Simulation summary

1. PtSSe in P3m1, 6 GPa: r²SCAN+D3(BJ) unit-cell edge length a 3.629 Å, cell length c 18.42 Å, calculated density 9.675 g/cc, mean NN distance 2.429 Å, shortest bond length from Se to its first coordination sphere 2.466 Å, d$_{max}$ from Se to its first coordination shell 2.475 Å
2. O$_5$Ti$_4$ in I4/m, biaxial ε$_∥$ = +1%, (100) plane: r2SCAN meta-GGA electronic DOS in a window of about ±0.2 eV centered on the Fermi energy 0.452 states/eV per atom, strain-induced change in total energy 2.744 meV atom⁻¹, mean biaxial stress (tension positive) 4.224 GPa
3. Cl$_4$Cu$_4$I$_2$RbTl in Pm: HSE06 hybrid DFT cell volume per atom 28.3 Å3/atom
4. PSnTe$_2$Y$_4$ in P2/m: DFT-LDA cell volume per atom 26.1 Å3/atom
5. HfS$_2$Se$_2$W in Cm: rVV10 formation enthalpy -0.88 eV atom⁻¹
6. Cu$_4$PtU in F$\bar{4}$3m: MACE-MPA-0 (machine-learned potential) cell volume per atom 14.7 Å3/atom
7. Ag$_3$Al$_2$CoCu$_6$ in Cm: r²SCAN+rVV10 electronic DOS in a window of about ±0.4 eV centered on the Fermi energy 0.315 states/eV per atom, degree of spin polarisation around E$_F$ -8.23 %, highest spin magnetic moment among all atomic sites 1.985 Bohr magnetons
8. C6Cl2N2S4 in P21/c, +2.4% biaxial strain in the (001) plane, other dimensions held: HSE06+D3 theoretical E$_g$ (direct) 1.624 eV
9. MoS$_3$ in Pnma: HSE06 hybrid DFT theoretical energy gap 1.37 eV
10. SeTeW in P$\bar{3}$m1: r²SCAN+D3(BJ) formation enthalpy -0.32 eV atom⁻¹
11. BaCoO$_6$Ta in P312, parallel spin alignment: r2SCAN meta-GGA highest spin magnetic moment among all atomic sites 1.426 Bohr magnetons
12. URh2Ge2 in I4/mmm: HISS net magnetization 0.00 Bohr magnetons per atom